The (101) surface of CuO [P42/mmc] (10.1 Å film) was studied in GGA-PBEsol, where its average nearest-neighbor distance ⟨d_NN⟩ equals 1.874 angstrom, its distance between the top and bottom atomic planes of the slab equals 8.582 angstrom and its closest atom–atom distance equals 1.822 angstrom. The (112̄0) surface of antimony arsenide [R3m] (6.1 Å film) was studied in LDA, where its conduction band minimum below the vacuum level equals 4.50 eV. A free-standing 2D crystal of W₂MoReS₈ [Pm] (2 layers) was studied in rev-vdW-DF2, where its cleavage energy equals 0.52 J/m2. Within LDA, Ga₂Al₂PN₃ [I4̄2m] is found to have an average electron effective mass of 0.17 m_e. InGaPSb [P3m1] was studied in HSE06@PBE (remark: doubtful: the step to a band edge, which was taken from another method's bands, may not hold here), where its calculated gap between the highest occupied and lowest unoccupied levels equals 0.000 eV. Within GGA-PBE, Ta₅NbC₂N₄ [Imm2] is found to have a cell volume per atom of 11.8 A^3/atom. Ti4AlSi3 [Pm] was studied in r²SCAN, where its lattice parameter a equals 5.062 angstrom, its lattice parameter b equals 3.657 angstrom, its unit-cell parameter c equals 6.600 angstrom and its β (conventional cell) equals 90.14 °. Within revTPSS, TaVWN₃ [P6̄] (remark: doubtful: it includes the strain energy of another functional's geometry) is found to have a formation energy from the elements of -0.81 eV/atom.